* interstitial C in a-HfO<sub>2</sub>/a-SiO<sub>2</sub> with 1.7 per nm² of excess O, between TiN(001) electrodes, in the electrode's outer plane at interface 1 (with the amorphous HfO2), 8.6×10¹³ per cm²: PBEsol (remark: one site in one model; includes a wider rearrangement of the stack; not checked against measurements) formation energy at the electrode's Fermi level (against graphite) 1.40 eV